- Mg3BeC8 (space group Immm): hybrid DFT (HSE06) (remark: doubtful: it includes the strain energy of another functional's geometry) energy relative to the composition-weighted average of MgC₂ and BeC₂ in their P42/mnm forms 72.86 meV/atom
- MgBe3C8 (space group Immm): hybrid DFT (HSE06) (remark: doubtful: it includes the strain energy of another functional's geometry) energy relative to the composition-weighted average of MgC₂ and BeC₂ in their P42/mnm forms 64.21 meV/atom